According to DFT-PBE, the neutral point defect Co_Al in B2 cobalt monoaluminide (Pm-3m, #221) (simulation box of 32 atoms) has an average outward breathing displacement of the defect's nearest neighbours of -0.004 Å and a max. displacement of host atoms of 0.028 Å.

According to DFT (LDA), a neutral Hf-on-Ti antisite (site 1 of 2) in HfTi3Si8 (C222) (24-atom cell) has an average outward breathing displacement of the defect's nearest neighbours of 0.052 Å and a max. displacement of host atoms of 0.067 Å.

According to DFT-PBEsol, the neutral point defect Vac_Zn in tetragonal Ag2ZnO4 (I4_1/amd, #141) (simulation box of 28 atoms) has an average outward breathing displacement of the defect's nearest neighbours of 0.195 Å and a max. displacement of host atoms of 0.210 Å.

At the DFT-PBE level, the neutral point defect Vac_Sn in cubic LuNi4Sn (F-43m, #216) (simulation box of 24 atoms) shows an average outward breathing displacement of the defect's nearest neighbours of -0.026 Å and a max. displacement of host atoms of 0.350 Å.

According to DFT-PBEsol, the neutral point defect Vac_Ti (11-fold site) in monoclinic Ti2PdNiSi4 (Pm, #6) (simulation box of 32 atoms) has an average outward breathing displacement of the defect's nearest neighbours of -0.097 Å and a max. displacement of host atoms of 0.383 Å.

At the DFT-PBEsol level, the neutral point defect Vac_In in orthorhombic InGaAlN3 (Imm2, #44) (simulation box of 30 atoms) shows an average outward breathing displacement of the defect's nearest neighbours of 0.086 Å and a max. displacement of host atoms of 0.116 Å.

According to DFT-PBE, the neutral point defect Vac_P in wurtzite gallium monophosphide (P6_3mc, #186) (simulation box of 36 atoms) has an average outward breathing displacement of the defect's nearest neighbours of -0.150 Å and a max. displacement of host atoms of 0.202 Å.

According to DFT-PBE, the neutral point defect Vac_O (next to 4 Mg) in tetragonal CdMg2O3 (I-4m2, #119) (simulation box of 30 atoms) has an average outward breathing displacement of the defect's nearest neighbours of 0.113 Å and a max. displacement of host atoms of 0.114 Å.

At the DFT-PBEsol level, the neutral point defect Vac_Fe (next to 8 Fe) in cubic Fe5Co3 (Im-3m, #229) (simulation box of 32 atoms) shows an average outward breathing displacement of the defect's nearest neighbours of -0.070 Å and a max. displacement of host atoms of 0.070 Å.

According to DFT-PBE, the neutral point defect Ir_Ni in tetragonal IrPd2NiGe2 (P-4m2, #115) (simulation box of 24 atoms) has an average outward breathing displacement of the defect's nearest neighbours of 0.055 Å and a max. displacement of host atoms of 0.085 Å.

According to DFT-r2SCAN, a neutral Zr vacancy in ZrTa4C5 (R-3m) (40-atom cell) has an average outward breathing displacement of the defect's nearest neighbours of 0.063 Å and a max. displacement of host atoms of 0.088 Å.

According to DFT-PBEsol, the neutral point defect Vac_In in trigonal InGaP2 (P3m1, #156) (simulation box of 36 atoms) has an average outward breathing displacement of the defect's nearest neighbours of -0.373 Å and a max. displacement of host atoms of 0.454 Å.